First-principles data

r2SCAN gives FePd3 (P4/mmm) a net magnetization of 0.00 μ_B/atom. In the lab, FePd3 (Cu3Au type, Pm-3m) shows a saturation moment per atom of 1 μB (approximate value).

HSEsol predicts that ErLi2Au3 (P4/mmm) (using the LaLi2Au3 cell parameters) (remark: doubtful: the run may have ended in a false, metastable or unconverged electronic or spin state) has a net magnetization of 0.39 μ_B/atom.

PBEsol predicts that Mn3FeCo4 (P4/mmm) (remark: doubtful: a reported test of magnetic order or of stability may not show what is said of it) has a net magnetization of 2.10 μ_B/atom.

r2SCAN predicts that Cs2RbFe2F7 (I4/mmm) has a net magnetization of 0.00 μ_B/atom.

mBEEF gives Hf4Fe3Pt (Pmmm) a net magnetization of 0.24 μ_B/atom.

PBEsol+SOC predicts that BaCoC2O6 (R-3m) (FM ordering) has a net magnetization of 0.30 μ_B/atom.

PBEsol predicts that GdYP2 (R-3m) has a net magnetization of 1.74 μ_B/atom.

LDA predicts that MnNi5Al4 (P4/mmm) has a net magnetization of 0.41 μ_B/atom.

HSEsol predicts that MnTaSe3 (P21/m) has a net magnetization of 0.01 μ_B/atom.

PBEsol gives Fe5BGe2 (I4/mcm) a net magnetization of 1.16 μ_B/atom.

WC predicts that BaCrS2 (P4/nmm) has a net magnetization of 0.99 μ_B/atom.

r2SCAN predicts that TaVSi6C8 (Pm) (uniaxial strain ε = -1.5% along [100]) has a net magnetization of 0.07 μ_B/atom.

WC predicts that Pb2CoVO6 (Fm-3m) (using the Pb2CoNbO6 cell parameters) (remark: doubtful: the cells may be in different spin or electronic states, so their differences needn't come from the stated change) has a net magnetization of 0.35 μ_B/atom.

HSE06 predicts that Sm2CrMoO8 (I-4m2) (uniaxial strain ε = +1.5% along [001]) has a net magnetization of 1.00 μ_B/atom.

LDA predicts that Co7Sn (Fm-3m) has a net magnetization of 1.21 μ_B/atom.

PBEsol+U+SOC gives GdAgOSe (P4/nmm) a net magnetization of 1.74 μ_B/atom.

vdW-DF-C09 gives CuMoF6 (R-3) a net magnetization of 0.12 μ_B/atom.

r2SCAN predicts that Mn5Mo2 (I4/mmm) (remark: doubtful) has a net magnetization of 2.18 μ_B/atom.

PBEsol gives FePd2PtNi4 (Pmmm) a net magnetization of 0.80 μ_B/atom.

AM05 predicts that ScNi3Si2 (P6/mmm) (using the YNi3Si2 cell parameters) has a net magnetization of 0.00 μ_B/atom.

WC gives Mn3ZnGe2 (P6/mmm) a net magnetization of 0.75 μ_B/atom.

r2SCAN predicts that Bi2MnAlO6 (P4/mmm) has a net magnetization of 0.39 μ_B/atom.

PBEsol gives Y3MnAl3Pb2 (P-62m) a net magnetization of 0.17 μ_B/atom.

SCAN gives CrNi (P4/mmm) a net magnetization of 0.08 μ_B/atom.